* triclinic Ti2O(PO4)2 in #2: r2SCAN high-frequency relative permittivity 3.09, ionic dielectric constant ε_ion 5.88, index of refraction (n) 1.76, birefringence δ 0.125, electronic zero-frequency reflectivity R(0) 0.076, electronic polarizability volume 19.5 Å³ per formula unit
* K2Cr2O7 in C2/c: r2SCAN high-frequency relative permittivity 2.84, ionic dielectric constant ε_ion 3.58, index of refraction (n) 1.68, birefringence δ 0.110, electronic zero-frequency reflectivity R(0) 0.065, electronic polarizability volume 16.1 Å³ per formula unit; vs observed: K2Cr2O7 (P-1): refractive index 1.738 (at 589 nm, biaxial crystal)
* orthorhombic PbB5O7F3 in #36: HSE06 high-frequency relative permittivity 2.58, index of refraction (n) 1.60, birefringence δ 0.135, electronic zero-frequency reflectivity R(0) 0.054, electronic polarizability volume 14.6 Å³ per formula unit
* tetragonal Ag2MgSiS4 in #121: HSE06 high-frequency relative permittivity 4.98, index of refraction (n) 2.23, birefringence δ 0.122, electronic zero-frequency reflectivity R(0) 0.145, electronic polarizability volume 23.6 Å³ per formula unit
* orthorhombic Ca5Al2Si2N8 in #60: HSE06 high-frequency relative permittivity 4.54, index of refraction (n) 2.13, birefringence δ 0.029, electronic zero-frequency reflectivity R(0) 0.130, electronic polarizability volume 28.3 Å³ per formula unit
* orthorhombic CaLaAl3O7 in #35: HSE06 high-frequency relative permittivity 3.01, index of refraction (n) 1.74, birefringence δ 0.036, electronic zero-frequency reflectivity R(0) 0.072, electronic polarizability volume 15.0 Å³ per formula unit
* SrS3 in P-421m: r2SCAN high-frequency relative permittivity 5.69, ionic dielectric constant ε_ion 7.51, index of refraction (n) 2.39, birefringence δ 0.146, electronic zero-frequency reflectivity R(0) 0.168, electronic polarizability volume 13.1 Å³ per formula unit
* orthorhombic CoMoTeO6 in #18: HSE06 high-frequency relative permittivity 4.43, index of refraction (n) 2.11, birefringence δ 0.247, electronic zero-frequency reflectivity R(0) 0.127, electronic polarizability volume 14.7 Å³ per formula unit
* orthorhombic Te2SO7 in #31: r2SCAN and r2SCAN+rVV10 high-frequency relative permittivity 3.84, ionic dielectric constant ε_ion 11.0, index of refraction (n) 1.96, birefringence δ 0.028, electronic zero-frequency reflectivity R(0) 0.105, electronic polarizability volume 16.5 Å³ per formula unit
* PbIF in P4/nmm: r2SCAN and r2SCAN+rVV10 high-frequency relative permittivity 5.47, ionic dielectric constant ε_ion 36.8, index of refraction (n) 2.34, birefringence δ 0.371, electronic zero-frequency reflectivity R(0) 0.161, electronic polarizability volume 11.3 Å³ per formula unit
* Hg3Te2Br2 in I213: HSE06 high-frequency relative permittivity 6.42, index of refraction (n) 2.53, birefringence δ 0.000, electronic zero-frequency reflectivity R(0) 0.188, electronic polarizability volume 33.7 Å³ per formula unit
* monoclinic Mg2MnSc2S6 in #12: HSE06 high-frequency relative permittivity 5.88, index of refraction (n) 2.43, birefringence δ 0.152, electronic zero-frequency reflectivity R(0) 0.173, electronic polarizability volume 31.6 Å³ per formula unit
* dittmarite-type NH4MnPO4·H2O: r2SCAN+U+rVV10 and HSE06 (remark: has imaginary modes) high-frequency relative permittivity 2.56, index of refraction (n) 1.60, birefringence δ 0.041, electronic zero-frequency reflectivity R(0) 0.053, electronic polarizability volume 9.91 Å³ per formula unit, maximum polar-mode LO frequency ω_LO 3588 1/cm
* orthorhombic Ba3In2WO9 in #71: r2SCAN high-frequency relative permittivity 4.48, ionic dielectric constant ε_ion 26.1, index of refraction (n) 2.12, birefringence δ 0.005, electronic zero-frequency reflectivity R(0) 0.128, electronic polarizability volume 27.8 Å³ per formula unit
* ZnBeSe2 in Cm: HSE06 high-frequency relative permittivity 5.78, index of refraction (n) 2.40, birefringence δ 0.038, electronic zero-frequency reflectivity R(0) 0.170, electronic polarizability volume 11.7 Å³ per formula unit
* tetragonal GaVO4 in #82: r2SCAN high-frequency relative permittivity 2.79, ionic dielectric constant ε_ion 2.66, index of refraction (n) 1.67, birefringence δ 0.015, electronic zero-frequency reflectivity R(0) 0.063, electronic polarizability volume 10.4 Å³ per formula unit
* orthorhombic CuMnHfS4 in #74: HSE06 high-frequency relative permittivity 13.5, index of refraction (n) 3.68, birefringence δ 0.497, electronic zero-frequency reflectivity R(0) 0.328, electronic polarizability volume 25.7 Å³ per formula unit
* triclinic BaFe2(PO4)2 in #1: HSE06 high-frequency relative permittivity 3.12, index of refraction (n) 1.77, birefringence δ 0.085, electronic zero-frequency reflectivity R(0) 0.077, electronic polarizability volume 16.0 Å³ per formula unit
* orthorhombic CdZn4Te4S in #44: r2SCAN and r2SCAN+rVV10 high-frequency relative permittivity 7.39, ionic dielectric constant ε_ion 2.87, index of refraction (n) 2.72, birefringence δ 0.025, electronic zero-frequency reflectivity R(0) 0.214, electronic polarizability volume 44.5 Å³ per formula unit
* orthorhombic Cs2CoS2 in #72: HSE06 high-frequency relative permittivity 4.01, index of refraction (n) 2.00, birefringence δ 0.223, electronic zero-frequency reflectivity R(0) 0.111, electronic polarizability volume 18.3 Å³ per formula unit
* monoclinic ZnGa2Te2Se2 in #5: HSE06 high-frequency relative permittivity 7.57, index of refraction (n) 2.75, birefringence δ 0.055, electronic zero-frequency reflectivity R(0) 0.218, electronic polarizability volume 31.0 Å³ per formula unit
* SrCuF4 in Cmc21: r2SCAN and HSE06 high-frequency relative permittivity 2.29, ionic dielectric constant ε_ion 5.94, index of refraction (n) 1.51, birefringence δ 0.057, electronic zero-frequency reflectivity R(0) 0.042, electronic polarizability volume 5.88 Å³ per formula unit
* MgIn2GeO6 in R3: r2SCAN high-frequency relative permittivity 3.97, ionic dielectric constant ε_ion 7.96, index of refraction (n) 1.99, birefringence δ 0.055, electronic zero-frequency reflectivity R(0) 0.110, electronic polarizability volume 13.1 Å³ per formula unit
* rhombohedral ZnIn2SnO6 in #146: HSE06 high-frequency relative permittivity 4.09, index of refraction (n) 2.02, birefringence δ 0.051, electronic zero-frequency reflectivity R(0) 0.115, electronic polarizability volume 14.6 Å³ per formula unit